DFT results

crystal  space group  system  method  remark  result
AuSnInSe3  Cmcm  -  r²SCAN+D3(BJ)-ATM  -  formation energy per atom -0.45 eV per atom
Mg3IrCu  Cmcm  (100) surface, 8.9 Å film  MS-B86bl  -  theoretical band gap Eg 0.00 eV
RhZn2Ga  P4/mmm  neutral Rh_Zn, 32-atom cell  HSE03  -  density of states N(E) averaged over approximately EF ± 0.4 eV 0.295 states/eV per atom
Sc4RuAg  P4/mmm  Os_Ru, 1 in 4  LDA  -  density of states N(E) averaged over approximately EF ± 0.4 eV 1.250 states/eV per atom
Ba4ZnAl  P4/mmm  neutral Vac_Zn, 24-atom cell, from the pure elements  PBEsol  -  E_f 0.81 eV
BaB6  Pm-3m  (110) surface, 15.0 Å film  PBEsol  -  avg. NN distance rNN 1.905 Å; vertical distance between the film's topmost and bottommost nuclei 13.63 Å; separation of the closest pair of atoms 1.596 Å
(11-20) KIrS2 surface  P-3m1  7.3 Å film  r2SCAN  -  conduction band minimum below the vacuum level 2.91 eV
MnPt12In3  P4/mmm  Al_In (site 1 of 2), 1 in 6  r2SCAN  -  ΔE_sub -1.04 eV
(11-20) Na2CdSTe surface  P3m1  6.8 Å film  r2SCAN  -  VBM depth below vacuum 5.00 eV
Mg3Ga  Pmmn  neutral Vac_Mg (site 1 of 2), 32-atom cell, Ga-rich  r2SCAN  doubtful: the cell, or its vacuum, may be too small for this result  E_f -0.17 eV
(100) MgCu5 surface  C2/m  11.6 Å film  WC  -  density of states N(E) averaged over approximately EF ± 0.2 eV 0.351 states/eV per atom
Nb2CN  P63/mmc  -  r2SCAN  -  theoretical band gap Eg 0.00 eV